Simulation summary

HISS run on oxygen vacancy with 2 incorporated hydrogen atoms near the interface of amorphous HfO2 on amorphous InGa3Zn2O8, distance from interface 1 into the amorphous InGa3Zn2O8: 1.4 Å (remark: one site in one model; a metastable level in HSE06; the passivant doesn't stay bonded at the defect; includes a wider rearrangement of the stack; the same calculation in HSE06 missed its lab check) finished: (+3/+2) charge transition level above the VBM of amorphous InGa3Zn2O8 = 1.40 eV, (+1/0) charge transition level above the VBM of amorphous InGa3Zn2O8 = 2.72 eV
HISS run on a Ga vacancy with added 2 H near the interface of amorphous Al2O3 on amorphous InGa3Zn2O8, 2.2 Å into the amorphous InGa3Zn2O8 from interface 1 (remark: one site in one model; a metastable level in HSE06; includes a wider rearrangement of the stack; the same calculation in HSE06 missed its lab check) finished: (+1/0) charge transition level above the VBM of amorphous InGa3Zn2O8 = 2.76 eV